DFT results

With r2SCAN, we obtain for a neutral Y vacancy defect (VY) (site 1 of 2) in Y<sub>3</sub>Sc<sub>2</sub>In<sub>3</sub>N<sub>8</sub> (C2/m) (pure-element reservoirs, 32-atom supercell) an E<sub>f</sub> of 9.29 eV.
Calculations on a slab cut parallel to the (100) plane of ordered Cs<sub>0.6</sub>Rb<sub>0.4</sub>I (thickness ≈ 8 Å, indexed as {211} in the underlying cubic cell, Tl substituted for the outermost Cs) with LDA yield a CBM depth below vacuum of 3.63 eV.